- Si monomer on Ni(100): RPBE shortest distance to an Ni atom at the transition state of the lowest-barrier hop 2.17 Å, Δz from the clean surface's topmost atom, at the saddle point of the hop with the lowest activation energy 1.74 Å, Bader charge at the saddle point for the most favorable hop 0.50 e, abs(m_s) of the adatom from Hirshfeld partitioning, saddle point of the lowest-barrier hop 0.10 Bohr magnetons
- alpha-quartz silicon(IV) oxide (P3221), Na_i-N_O complex, charge -1, spin 1/2, about C1 symmetry, nucleus: O with 2 Si at 1.59 to 1.71 Å, 1.71 Å from the atom with the most spin: r²SCAN on HSE06 geometries (remark: this charge is never the stable one; in a test radical the isotropic part was over 25% off the all-electron value) Fermi contact hyperfine coupling a_iso of ¹⁷O -140 MHz, ¹⁷O dipolar hyperfine coupling T (A∥ = a_iso + 2T) -18.6 MHz
- the gas-phase dissociative electron attachment e⁻ + V(SiMe3)Cl3 → V(SiMe3)Cl2 + Cl⁻: B2GP-PLYP-D3(BJ)//ωB97X-D3(BJ) (remark: not checked against measurements; spin-contaminated) thermodynamic threshold (T = 0 K) 0.11 eV
- amorphous HfO2 with 6.7 OH per nm², Cl atom (bonded to Nb; Cl-Nb 2.32 Å; one of 3 alike) of intact adsorbed NbCl5, coverage 0.84 per nm²: r²SCAN on r²SCAN+rVV10 geometries (remark: one small patch, and a learned potential made the glass; a bond of the surface opens) Q_Bader of Cl (ground state) -0.52 e, Bader atomic charge q(Cl) in the core-hole final state, hole charge counted 0.10 e, number of electrons gained by the adsorbate on core-hole formation from Bader analysis, which overestimates the charge transfer 0.22, max–min spread in initial-state Cl 2p3/2 chemical shifts among like atoms 0.22 eV
- elementary step Ru(cymene)(chd)(ads) → Ru(cyclo[C(CH(CH2)(CH3))CHCHC(CH3)CHCH])(chd)(ads) + H(ads) on Ru(10-15) at a NH precoverage of 5.9 nm⁻², 1.69 nm² cell, chd: 1,3-cyclohexadiene, cymene: p-cymene: harmonic transition-state theory on rev-vdW-DF2 (remark: this method missed its lab check on clean surfaces' barriers; the layer rearranges into a higher form than its reference, and a lower one may exist; an adsorbate's ring lies on the surface, and has nearly left its metal; an adsorbed state may be short-lived; the search may have missed a lower arrangement of the layer; a lower path, on which other bonds change too, may exist; may be too fast, as any rise to the separated fragments isn't counted) 200 °C forward rate constant, log10(k/s⁻¹) 3.6, 300 °C forward rate constant, log10(k/s⁻¹) 5.1, 400 °C forward rate constant, log10(k/s⁻¹) 6.2
- amorphous ternary oxide containing gallium and zinc in a mole ratio of 5 to 1, O atom (bonded to 3 Ga at 1.84 to 1.95 Å), non-defective cell, melt-quench realization 5: r2SCAN (remark: such values missed their lab check; a learned potential made the glass) nuclear quadrupole coupling constant C_Q of ¹⁷O 6.05 MHz, η (EFG) 0.35
- the (40-43) twin boundary in WC-type TaN: r2SCAN (remark: a lower structure may exist) minimum N-N distance 2.60 Å, shortest N–Ta interatomic distance 2.00 Å, minimum Ta-Ta distance 2.74 Å
- baddeleyite (zirconium oxide), N_O-N_O complex, charge +2, spin 1, on the O site with 3 Zr at a mean 2.09 Å and the O site with 3 Zr at a mean 2.09 Å, about C1 symmetry, nucleus: O with 3 Zr at 2.04 to 2.14 Å, 3.29 Å from the atom with the most spin: HSE06 (remark: the ground state is unsure) smallest-magnitude principal value of the ¹⁷O hyperfine tensor -1.54 MHz, oxygen-17 hyperfine interaction tensor eigenvalue with the middle absolute value -1.65 MHz, ¹⁷O A-tensor eigenvalue of largest magnitude -7.34 MHz, core contribution to the ¹⁷O Fermi contact term 1.41 MHz